BVO4 (space group I41/amd), on the lattice of BTaO4 | r2SCAN meta-GGA | mean NN distance 1.584 Å | mean distance between the vanadium site and the 8 closest atoms 2.045 Å
Mg$_2$BrI$_3$ (space group Pm, monoclinic), under uniaxial strain of +3% in the [010] direction, other dimensions fixed | DD-r2SCANH | theoretical band gap 5.76 eV
MgZnPbSnS$_4$ (space group P2/m, monoclinic), -1.2% [010] uniaxial strain | SCAN0 | theoretical band gap 1.15 eV
Ti$_2$GaN (space group R3m, rhombohedral) | HSE06 hybrid DFT (remark: doubtful: it includes the strain energy of another functional's geometry) | enthalpy of formation -1.27 eV per atom
TiGe3O8 (space group C222) | PBE0 | theoretical band gap 5.47 eV
BaCuAlSi$_2$ (space group I$\bar{4}$m2, tetragonal) | SG4 | incompressibility 81 GPa
MgZn3S4 (space group Amm2) | HSE06+BSE | RI at 589 nm (incl. excitons) 2.523
epsilon-Ti2N (space group P42/mnm) | r2SCAN meta-GGA | electronic DOS in a window of about ±0.4 eV centered on the Fermi energy 0.468 states/eV per atom | highest Γ-point phonon frequency of the simulation cell 642.2 cm-1
CaLiYIn (space group F-43m) | HSE12s+SOC | incompressibility 39 GPa
Au2GeSiS4 (space group Fmm2) | HSE06 hybrid DFT | theoretical band gap 1.79 eV
SnWMoS6 (space group Cm), -1% uniaxial strain along [010] | r2SCAN+D3(BJ) | theoretical direct band gap 0.587 eV
Ti$_4$N (space group Cmmm, orthorhombic) | PET-OMat-S (machine-learned potential) | cell volume per atom 14.6 A^3/atom
In$_2$GaSb$_3$ (space group I$\bar{4}$m2, tetragonal) | PET-OMat-S (machine-learned potential) | incompressibility 37 GPa
Hf2CO (space group P4/mmm) | DFT (PBEsol) | θ$_D$^el 465.4 K
InAl$_3$PAs$_3$ (space group Pmm2, orthorhombic), external pressure of 2 GPa | evGW@r2SCAN | theoretical direct band gap 2.187 eV
BaSrCu$_3$O$_5$ (space group Amm2, orthorhombic), (001) in-plane biaxial strain of -3% | r2SCAN+rVV10 | cell volume per atom 13.9 A^3/atom
Al$_2$BP$_3$ (space group P3m1, trigonal), (0001) in-plane biaxial strain of -1% | vdW-DF-cx | cell volume per atom 17.3 A^3/atom
Sc$_2$N (space group P6$_3$mc, hexagonal) | mBEEF | electronic DOS in a window of about ±0.2 eV centered on the Fermi energy 0.690 states/eV per atom
hafnium ditelluride (HfTe$_2$) (space group P6$_3$mc, hexagonal) | rVV10 | cell volume per atom 31.9 A^3/atom
TiTaW$_6$ (space group Amm2, orthorhombic) | SevenNet-0 (machine-learned potential) | incompressibility 261 GPa
Zr$_4$CN$_3$ (space group Pm, monoclinic) | DFT (PBEsol) | theoretical band gap 0.00 eV
Hf$_2$PtPd (space group Cmmm, orthorhombic) | optB88-vdW | enthalpy of formation -0.83 eV per atom
molybdenum diarsenide (MoAs$_2$) (space group C2/m, monoclinic), +1.5% [001] uniaxial strain | DFT (PBEsol) | electronic DOS in a window of about ±0.2 eV centered on the Fermi energy 0.330 states/eV per atom | strain-induced change in total energy 2.478 meV per atom | uniaxial stress σ (positive in tension) 3.283 GPa
Ca$_4$PCl$_5$ (space group C2/m, monoclinic) | HSE06 hybrid DFT | theoretical band gap 2.90 eV
MgHg$_2$S$_3$ (space group Cc, monoclinic) | DFT-LDA | m$_h$* (harmonic average over directions) 0.234 m_0
Al$_4$PAs$_2$Sb (space group I$\bar{4}$, tetragonal) | DFT (PBEsol) | incompressibility 70 GPa
SrRuIrAs$_2$ (space group I$\bar{4}$m2, tetragonal) | r2SCAN meta-GGA | ρ(300 K) 51.6 micro-ohm cm
ScInAl$_2$N$_4$ (space group P2/m, monoclinic) | r2SCAN meta-GGA | cell volume per atom 10.1 A^3/atom
Hf$_3$TiP$_4$ (space group P3m1, trigonal), external pressure of 7.5 GPa | r2SCAN-L | electronic DOS in a window of about ±0.2 eV centered on the Fermi energy 0.289 states/eV per atom
SnGe$_4$O$_9$ (space group C2, monoclinic) | DFT (PBEsol) | electron effective mass m* 1.16 m_0
Ta$_2$NbTiN$_4$ (space group Pmm2, orthorhombic) | DFT (PBEsol) | electronic DOS in a window of about ±0.2 eV centered on the Fermi energy 0.446 states/eV per atom | Hill-averaged shear modulus G$_H$ 218.5 GPa | Hill-averaged Young's modulus 536.8 GPa | Voigt-Reuss-Hill Poisson ratio ν$_{VRH}$ 0.229 | polycrystalline P-wave velocity 7.451 km s⁻¹ | polycrystalline shear wave velocity 4.420 km s⁻¹
CaLiP (space group P63/mmc) | DFT (PBEsol) | cell volume per atom 18.7 A^3/atom